Calculations on the etch step (*Ge)GeI3 + I(g) → *Ge• + GeI4(g) (I• breaking the last Ge-Ge back bond) on H-terminated Ge(111) with one H per top-layer Ge atom (1.25 nm^2 surface supercell) with r2SCAN+rVV10 (remark: other bonds change too) yield a zero-point correction to the activation barrier (from the adsorbed state) of -0.01 eV.

With r2SCAN+rVV10, we obtain for the ligand transfer F* + BBr3 → Br* + BFBr2, which hands Br to a top Al atom (originally bonded to 4 F and 2 O) on amorphous-phase AlOF (1.39 nm^2 surface supercell) (remark: one site of one small amorphous model; the saddle may be that of another motion; the starting site has a lower form) a zero-point correction to the activation barrier (from the adsorbed state) of -0.02 eV and a zero-point correction to the transition-state energy (relative to the separated reactants) of 0.01 eV.

Calculations on the etch step CH3Cl(g) → CH3 (on 3 W) + Cl (on 3 W) (CH3Cl breaking its C-Cl bond) on bare WC(0001), ending in W (0.88 nm² cell) with r2SCAN+rVV10 yield a zero-point correction to the activation barrier (from the adsorbed state) of -0.08 eV, a zero-point correction to the transition-state energy (relative to the separated reactants) of -0.05 eV, a zero-point correction to the adsorption energy before reaction of 0.03 eV and a zero-point correction to the reaction energy (from the separated reactants to the product) of -0.05 eV.

With r2SCAN+rVV10, we obtain for the etch step CHF3(g) → CHF2 (on 1 As) + F (on 1 Ga) (CHF3 breaking its C-F bond) on bare (110)-oriented GaAs substrate (supercell cross-section 1.35 nm²) a zero-point correction to the activation barrier (from the adsorbed state) of -0.05 eV, a zero-point correction to the transition-state energy (relative to the separated reactants) of -0.04 eV, a zero-point correction to the adsorption energy before reaction of 0.01 eV and a zero-point correction to the reaction energy (from the separated reactants to the product) of -0.03 eV.

Calculations on the ligand transfer Cl* + Hdmae → dmae* + HCl (dmae = 2-dimethylaminoethoxide), which hands dmae to a top Mg atom (originally bonded to 5 Cl) on (10-14) MgCl₂ surface (1.56 nm^2 surface supercell) with r2SCAN+rVV10 yield a zero-point correction to the activation barrier (from the adsorbed state) of -0.11 eV, a zero-point correction to the transition-state energy (relative to the separated reactants) of -0.08 eV and a zero-point correction to the adsorption energy before reaction of 0.03 eV.

With r2SCAN+rVV10, we obtain for the reaction C2H5* → H* + C2H4(g) (β-hydride elimination; the group's β H atom goes to a surface As atom that is bonded to its site) at a threefold atom at the trench's edge and the dimer atom that it bears (In-C2H5 and bare As) on otherwise bare β2(2×4)-reconstructed InAs(001) surface (periodic surface cell, 2.96 nm²) a zero-point correction to the activation barrier (from the start of the path) of -0.18 eV and a zero-point correction to the reaction energy (to the separated products) of -0.16 eV.

With r2SCAN+rVV10, we obtain for the reaction O-H* + Ti(OMe)4 → O-Ti(OMe)3* + MeOH (first ligand exchange) on hydroxylated α-Al2O3(0001), with 15.3 bridging OH per nm² (1.37 nm² cell) a zero-point correction to the activation barrier (from the adsorbed state) of -0.10 eV, a zero-point correction to the transition-state energy (relative to the separated reactants) of -0.08 eV, a zero-point correction to the adsorption energy before reaction of 0.02 eV and a zero-point correction to the reaction energy (from the separated reactants to the separated products) of -0.03 eV.

With r2SCAN+rVV10, we obtain for the reaction O-H* + O-SnBr3* → (O)2SnBr2* + HBr (later ligand exchange; following O-H* + SnBr4 → O-SnBr3* + HBr; the grafted Sn is bonded to one O and one OH of the surface) on hydroxylated (110) face of rutile SnO₂ with 4.7 terminal OH and 4.7 bridging OH per nm² (periodic surface cell, 1.29 nm²) (remark: sensitive to the slab's thickness) a zero-point correction to the activation barrier of -0.12 eV and a zero-point correction to the reaction energy (to the separated products) of -0.14 eV.

Calculations on the etch step (*O)SiCl3 + HCl(g) + H2O(g) → *OH + H2O(g) + SiCl4(g) (HCl breaking the last Si-O back bond, with H2O as the proton's relay; once the site has reacted with 2 HCl) on OH-terminated SiO₂(101) (α-cristobalite, single silanols, 4.9 OH nm⁻²) (supercell cross-section 1.63 nm²) with r2SCAN+rVV10 (remark: a proton is already shared or passed in the adsorbed state; other bonds change too; the saddle covers only a later part of the step; the saddle covers only part of the step) yield a zero-point correction to the activation barrier (from the adsorbed state) of -0.06 eV.

With r2SCAN+rVV10, we obtain for the etch step (*Si)(*SiH)2SiH + H2O(g) + H2O(g) → (*SiH)2SiH(OH) + *SiH + H2O(g) (H2O breaking the Si-Si back bond, with a second H2O as the proton's relay) on Si(110), with one H on each top Si atom (1.25 nm² cell) (remark: the saddle covers only a later part of the step) a zero-point correction to the activation barrier (from the adsorbed state) of 0.00 eV and a zero-point correction to the transition-state energy (relative to the separated reactants) of 0.12 eV.

Calculations on the etch step (*N)2(*NH)Si(OH) + H2O(g) → (*N)2Si(OH)2···*NH2 (H2O adding across the Si-N back bond (to *NH)) on a-Si₃N₄ surface model with 4.3 NH₂ sites and 4.3 NH sites per nm² (reacting Si (pre-reaction bonds Si–O 1.64, Si–N 1.71/1.79/1.86 Å), 1.16 nm² slab cell) with r2SCAN+rVV10 (remark: one patch of a glass that a learned potential made; one site of one small amorphous model; other bonds change too; the surface is metastable, as it has a lower form) yield a zero-point correction to the activation barrier (from the adsorbed state) of -0.11 eV and a zero-point correction to the transition-state energy (relative to the separated reactants) of 0.00 eV.

Calculations on the etch step CH3F(g) → CH3 (on 1 O) + F (on 3 Y) (CH3F breaking its C-F bond) on bare bixbyite Y2O3(111) (1.94 nm² cell) with r2SCAN+rVV10 yield a zero-point correction to the activation barrier (from the adsorbed state) of -0.09 eV, a zero-point correction to the transition-state energy (relative to the separated reactants) of -0.05 eV, a zero-point correction to the adsorption energy before reaction of 0.03 eV and a zero-point correction to the reaction energy (from the separated reactants to the product) of 0.01 eV.

With r2SCAN+rVV10, we obtain for the etch step H(g) → H (on the site's neighbour Si), with the surface's Ge-Si parted (the first reaction of H• near the Ge-Si back bond of (*Si)2(*SiCl)GeCl) on (2×1) Si₀.₅Ge₀.₅(100) with one chlorine atom chemisorbed on each atom of the surface dimers (near the site: one Si that starts bonded to Si at 2.34, Ge at 2.39, Ge at 2.40 and Ge at 2.40 Å, 1.22 nm² cell) (remark: one random arrangement of the alloy; the saddle may be that of another motion) a zero-point correction to the activation barrier (from the adsorbed state) of 0.01 eV and a zero-point correction to the transition-state energy (relative to the separated reactants) of 0.04 eV.

With r2SCAN+rVV10, we obtain for the reaction O-H* + O-WF5* → (O)2WF4* + HF (later ligand exchange; following O-H* + WF6 → O-WF5* + HF; the grafted W is bonded to two O of the surface) on hydroxylated m-HfO₂(-111) surface with 2.3 nm⁻² terminal and 2.3 nm⁻² bridging OH (slab area 1.31 nm² per cell) a zero-point correction to the activation barrier of -0.06 eV and a zero-point correction to the reaction energy (to the separated products) of -0.11 eV.

With r2SCAN+rVV10, we obtain for the reaction NH2N(CH3)2(g) → NH2* + N(CH3)2* (dissociative adsorption; NH2 goes to the Al rest atom and N(CH3)2 to the Al adatom) at an adatom and the nearest rest atom (bare Al and bare Al) on clean AlN(0001)-2×2 with Al adatoms (1.00 nm² cell) a zero-point correction to the activation barrier (from the adsorbed state) of -0.08 eV, a zero-point correction to the transition-state energy (relative to the separated reactants) of -0.03 eV, a zero-point correction to the adsorption energy before reaction of 0.05 eV and a zero-point correction to the reaction energy (from the separated reactants to the product) of -0.02 eV.

Calculations on the reaction PH3(g) → PH2* + H* (dissociative adsorption; PH2 goes to the Al atom and H to the As atom) at two bonded surface atoms (bare Al and bare As) on clean (110)-oriented GaAs surface (periodic surface cell, 1.35 nm²) with r2SCAN+rVV10 yield a zero-point correction to the activation barrier (from the adsorbed state) of -0.12 eV, a zero-point correction to the transition-state energy (relative to the separated reactants) of -0.04 eV, a zero-point correction to the adsorption energy before reaction of 0.08 eV and a zero-point correction to the reaction energy (from the separated reactants to the product) of 0.02 eV.

With r2SCAN+rVV10, we obtain for the etch step *OH + *OH → *O + H2O(g) (H2O forming from OH and a neighbouring OH; once the site has reacted with 2 HCl) on bare β-Ga2O3(010) (1.37 nm² cell) (remark: the initial surface may have a lower form; the saddle covers only a later part of the step; the surface is metastable, as it has a lower form) a zero-point correction to the activation barrier of -0.03 eV.

Calculations on the reaction SiH2Cl2(g) → SiH2Cl* + Cl* (dissociative adsorption; SiH2Cl goes to the Ga atom and Cl to the N atom) at two top atoms that face each other across a trough (bare Ga and bare N) on clean (10-10)-oriented GaN surface (periodic surface cell, 1.32 nm²) with r2SCAN+rVV10 yield a zero-point correction to the activation barrier (from the adsorbed state) of -0.07 eV, a zero-point correction to the transition-state energy (relative to the separated reactants) of -0.05 eV, a zero-point correction to the adsorption energy before reaction of 0.02 eV and a zero-point correction to the reaction energy (from the separated reactants to the product) of -0.01 eV.

With r2SCAN+rVV10, we obtain for the etch step *TiF3 + HF(g) → *TiF3-F + H (on 1 OH) (HF splitting its H-F bond; once the site has reacted with 3 HF) on bare anatase TiO2(001) (1.28 nm² cell) (remark: the surface is metastable, as it has a lower form) a zero-point correction to the activation barrier (from the adsorbed state) of 0.00 eV, a zero-point correction to the transition-state energy (relative to the separated reactants) of 0.08 eV, a zero-point correction to the adsorption energy before reaction of 0.08 eV and a zero-point correction to the reaction energy (from the separated reactants to the product) of 0.12 eV.

With r2SCAN+rVV10, we obtain for the ligand transfer O* + PCl3 → O-PCl2* + Cl*, which hands Cl to a top Zr atom (originally bonded to 6 O) on clean monoclinic ZrO₂(-111) surface (1.33 nm^2 surface supercell) (remark: other bonds change too; the saddle may be that of another motion) a zero-point correction to the activation barrier (from an intermediate) of -0.03 eV and a zero-point correction to the transition-state energy (relative to the separated reactants) of 0.00 eV.